DFT-r2SCAN run on KCaIrH₆ [P3m1] finished: energy of formation = -0.56 eV/atom
DFT-r2SCAN run on calcium zirconium borate [R3̄] finished: density = 3.64 g/cm³, energy above competing phases = 9 meV/atom, cohesive energy = 6.89 eV/atom
DFT-HSE06 run on CeThN₂Te [Cmmm] finished: computed least direct gap = 1.62 eV
r2SCAN+rVV10, from the optical spectrum run on Zr₄C₂NH [R3̄m] finished: plasma energy of the free electrons = 3.01 eV
DFT-HSE06 run on TaCN3 [R-3c] finished: computed band gap = 1.28 eV
DFT-HSE06 run on Na₂ZnNCl [P4/mmm] finished: computed band gap = 2.26 eV
r2SCAN+rVV10 run on TlScS₂ [P6₃/mmc] finished: density = 5.71 g/cm³, energy above competing phases = -30 meV/atom, cohesive energy = 4.79 eV/atom
DFT-r2SCAN run on gasparite-(La) (lanthanum orthoarsenate) finished: energy of formation = -2.61 eV/atom; vs experiment: formation enthalpy -1556.9 kJ/mol (298 K)